compound  space group  case  theory  remark  γ_surf [J/m^2]
(1 0 1) BaIn6Pd surface  #123  -  r²SCAN  -  0.69
SrCaPrSbO6  P-1  (001) surface  r²SCAN  -  1.09
(2 0 -1) C2NbZr2 surface  #12  -  r²SCAN  -  1.97
Fe2Ge3  R-3c  (11-23) surface  r²SCAN  -  0.94
(1 0 0) scandium monosilicate surface  #2  -  r²SCAN  -  1.08
(1 0 1) CuInSiTe4 surface  #82  -  r²SCAN  may be polar  0.38
(0 1 0) bismuth chromite surface  #62  -  r2SCAN+U  may be polar  1.26
tetragonal ZrOS  P4/nmm  (001) surface  r²SCAN  -  0.47
Ta2V3Si  P63/mmc  (0001) surface  r²SCAN  -  2.91
(1 1 0) CuSi surface  #71  -  r²SCAN  -  0.94
(3 3 -1) Cd2Se3Zn surface  #9  -  r2SCAN+rVV10  -  0.50
(2 0 1) Pd2Sn4Sr surface  #63  -  r2SCAN+rVV10  -  0.94
(1 0 0) Mg(BrO3)2·H2O surface  #14  -  r²SCAN  -  0.27
(1 0 0) CoV surface  #221  -  r²SCAN  -  2.87
(1 1 1) zinc-blende iron mononitride surface  #216  spin-unpolarized  PBEsol  -  1.44
(1 1 1) OScZr3 surface  #221  -  r²SCAN  -  1.57
(1 1 2) AlGaMg surface  #62  -  r²SCAN  -  0.78
(1 1 0) CoFe14Si surface  #65  -  r²SCAN  -  2.53
(2 2 1) Cu3Ni surface  #221  spin-unpolarized  r²SCAN  -  1.96
ScAsS  P4/nmm  (111) surface  r2SCAN+rVV10  -  0.82
Rb2As3  Fmmm  (110) surface  r²SCAN  -  0.17
(0001) CaF6Ir surface  #148  -  r²SCAN  perhaps lowered by a distortion  0.51
(3 1 0) A15 AsV3 surface  -  -  r²SCAN  -  2.51
(01-12) AsS3Tl3 surface  #160  -  r2SCAN+rVV10  -  0.30
Fe4CoB2P  I4/mcm  (114) surface  r²SCAN  -  2.11
NbCuSi  Pnma  (210) surface  r²SCAN  -  2.03
Sc3Zr2N4  R-3m  (10-17) surface  r²SCAN  -  1.59
(02-21) GaInTe surface  #156  -  r²SCAN  -  0.28
(10-12) BaTl2 surface  #194  -  r2SCAN+rVV10  -  0.61
(0 1 0) CdCu2GeS3Te surface  #8  -  r²SCAN  -  0.47
Ta7Mo5  P4/mmm  (111) surface  r²SCAN  -  2.90
Cu4TiTe4  I-42m  (101) surface  r2SCAN+rVV10  -  0.62